## BaCuFSe (P4/nmm)
HSE06 results
heat of formation: -2.23 eV per atom

## ordered Ge0.75Si0.25O2 (P3121)
r2SCAN results
heat of formation: -2.07 eV per atom

## CKS3Tl (Cc)
r2SCAN+rVV10 results
heat of formation: -0.43 eV per atom

## rhombohedral Bi (R-3m)
r2SCAN+rVV10 results
heat of formation: 0.00 eV per atom

## Ac2B15 (R-3m)
r2SCAN results
heat of formation: -0.51 eV per atom

## Ge3Pd5 (C2/c)
r2SCAN results
heat of formation: -0.41 eV per atom

## GeNb2O7 (C2)
r2SCAN results
heat of formation: -2.52 eV per atom

## B2O4Pb (R3c)
r2SCAN results
heat of formation: -2.23 eV per atom
expt.: B2O4Pb (phase not stated): formation enthalpy -2.3 eV/atom (polycrystal, 298 K, solution calorimetry)

## O5SbTa (C2)
HSE06 results
heat of formation: -2.10 eV per atom

## Ca2CoMnSi2O10 (P-1)
HSE06 results
heat of formation: -2.40 eV per atom

## Ge4KNi4Sc16Te16 (P-6m2)
r2SCAN+rVV10 results
heat of formation: -1.25 eV per atom

## GaNi16Si31 (I-43m)
LDA results
heat of formation: -0.47 eV per atom

## CuSe36Zn36 (P3m1)
r2SCAN results
heat of formation: -0.80 eV per atom

## AsPtRu (Fm-3m)
r2SCAN+rVV10 results
heat of formation: -0.20 eV per atom

## BaHf15O31 (P1)
r2SCAN results
heat of formation: -3.69 eV per atom

## CeO4Th (P-3m1)
r2SCAN+rVV10 results
heat of formation: -3.96 eV per atom

## Mn2O13Se4 (P-3)
r2SCAN+U+rVV10 results
heat of formation: -0.99 eV per atom

## La5PdTe4 (I4/m)
r2SCAN results
heat of formation: -1.60 eV per atom

## As4GaK4LiMg2 (I-42m)
r2SCAN+rVV10 results
heat of formation: -0.78 eV per atom

## cristobalite-type GeO2 (P41212)
r2SCAN results
heat of formation: -1.75 eV per atom
expt.: GeO2 (phase not stated): formation enthalpy -580 kJ/mol (298 K)

## C2O6Ti (P21/c)
r2SCAN results
heat of formation: -1.97 eV per atom

## Al2Cu7O10 (P-1)
r2SCAN+U+rVV10 results
heat of formation: -1.41 eV per atom

## CrCuP2S6 (P21/c)
r2SCAN+rVV10 results
heat of formation: -0.51 eV per atom

## ScSeBr (Pmmn)
r2SCAN+rVV10 results
heat of formation: -1.96 eV per atom